Calculated properties

Compound & System & Functional & Remark & Result \\
\hline
a 4-atom Ni cluster on hydroxylated monoclinic HfO2(-111), with 2.3 terminal OH and 2.3 bridging OH per nm² & lowest form found, unreacted with the surface & rev-vdW-DF2 & the same calculation in r2SCAN+rVV10 missed its lab check; the program warned about an electronic state & binding energy per atom against free atoms (positive if bound) 3.22 eV \\
substitutional P on the Ni site in amorphous Ni$_{50}$Zr$_{50}$ & unweighted average over sites & RPBE on r2SCAN geometries & the same calculation in r2SCAN missed its lab check; a learned potential made the glass; only 2 sites gave a value; sites were chosen for an easy hop of the host's atom & activation energy of the vacancy hop relative to Ni's own (barrier difference less binding) 0.53 eV \\
reaction ScCp2Cl(g) + 5 Al(CH3)3(g) + 1/2 H2(g) → Al3Sc(s) + AlCp(g) + AlCl(g) + CpH(g) + 15 CH3(g) & - & ωB97M-V with measured sublimation enthalpies and rev-vdW-DF2's formation energy of the solid & this method missed its lab check & reaction enthalpy at 298 K 29.88 eV \\
amorphous In-Ga-Zn oxide (In:Ga:Zn = 1:4:1) & O atom (neighbours Ga at 1.90 Å (which has 4 O), Ga at 1.92 Å (4 O), In at 2.08 Å (4 O); 2.44 Å from the defect) at an O vacancy (charge 0; the missing O was bonded to 3 Ga; nearest metals Ga at 1.4 Å, Ga at 1.7 Å, Ga at 2.0 Å, Ga at 3.3 Å and Ga at 3.7 Å) & HSE06 ΔSCF on r2SCAN geometries & not checked against measurements; a learned potential made the glass; includes a lasting rearrangement of the glass & core-level O 1s binding-energy shift (relative to its element's mean in the defect-free film) 0.62 eV \\